DFT results

compound & symmetry & method & semilocal ionisation energy [eV] & semilocal electron affinity [eV] \\
\hline
monoclinic Ba3PO4N(100) surface & P2_1/c & DFT (r2SCAN) & 2.85 & -0.92 \\